GaAs [P3m1, No. 156]; revPBE+D3(BJ); computed gap between the highest occupied and lowest unoccupied levels 0.111 eV
Ba2AlAs, (010) film, about 8 Å thick (on the ordered crystal's own axes), with Sn for the outermost Al; DFT-PBE; computed band-gap energy 0.0 eV
Zr₂GeSiO₈ [I-4, No. 82]; DFT-PBE; lattice constant a 4.845 angstrom; c-axis lattice parameter 10.64 angstrom; ρ 5.465 g cm⁻³; average nearest-neighbor distance 1.807 angstrom; avg. distance from Zr to its 8 NNs 2.220 angstrom
vacancy-ordered double perovskite SnCs₂Cl₆ [Fm-3m, No. 225]; PET-OMAD-S (machine-learned potential); enthalpy of formation -1.6 eV/atom
Li7AgAuN3 [R3m]; PET-MAD-S 1.6 (machine-learned potential); highest phonon frequency at q = 0 for the cell used in the calculation 746.6 cm^-1
InScN₂ [Pmm2, No. 25]; AM05; computed widest band gap in the vicinity of the Fermi level 1.311 eV; computed gap between the highest occupied and lowest unoccupied levels 1.311 eV
TaNb2CN2 [Immm], (001) surface, 14.2 Å film; rev-vdW-DF2 (remark: doubtful: it includes the strain energy of another functional's geometry); γ_surf 2.1 J m⁻²
vacancy-ordered double perovskite Cs2MoCl6 [Fm-3m], neutral Cl interstitial, 36-atom cell, from the pure elements; MACE-MPA-0 (machine-learned potential); E_f 0.7 eV